Computed values

At the HSE12 level, RbPtF6 (space group R-3m) shows a calculated band gap of 0.0 eV.

At the r²SCAN+SOC level, Cu2InSb2 (space group P-3m1) (on the lattice of Zn2InSb2) shows a calculated band gap of 0.0 eV.